We ran HSE06 on CoTa3HfZr (I4/mmm) (remark: doubtful: it includes the strain energy of another functional's geometry) and found that its energy of mixing from ZrHf4Co and ZrTa4Co in the P4/mmm structure is 3.277 meV/atom.